reaction Si2Cl6* → 2 SiCl3* on Si-terminated IrSi(011) (axes b < a < c) precovered with 3.8 PF3 per nm², 1.57 nm² cell by optB88-vdW//rev-vdW-DF2 (remark: the same calculation in rev-vdW-DF2 missed its lab check on clean surfaces' barriers; only an estimate, as no saddle converged) -> activation barrier from the adsorbed reactant 2.22 eV, energy of the transition state relative to the gas-phase reactant 1.46 eV
loss of one H atom from adsorbed Ir(CH2CHCH2)3 to the Ir(211) surface, leaving Ir(CH2CHCH2)2(CH2CHCH)* and H*, at a NH precoverage of 7.7 per nm², 1.82 nm² cell by r²SCAN+rVV10//rev-vdW-DF2 (remark: the same calculation in rev-vdW-DF2 missed its lab check on clean surfaces' barriers; the layer rearranges into a higher form than its reference, and a lower one may exist) -> activation barrier from the adsorbed reactant 0.19 eV, energy of the transition state relative to the gas-phase reactant -2.41 eV, energy of the transition state less that on the clean surface, both relative to the gas 3.74 eV